DFT results

Within r²SCAN, an O atom (bonded to 1 In and 2 Ga; 3.46 Å from the defect) at interstitial H (charge +1; as a hydroxyl; nearest metals Zn at 2.4 Å, In at 2.5 Å, Zn at 2.8 Å, Zn at 2.9 Å and Ga at 3.2 Å) in InGaZnO$_4$ in a low-density amorphous state at 4.75 g/cm³ (remark: not checked against measurements; a learned potential made the glass; includes a lasting rearrangement of the glass; without the cell's charged background, about 0.2 eV higher per unit of positive charge; with the core hole its sign may differ) is found to have an initial-state contribution to the O 1s binding energy shift from the average over O atoms in the defect-free film of -0.02 eV and an initial-state O 1s core-level binding energy shift relative to the same atom in the defect-free structure of -0.19 eV.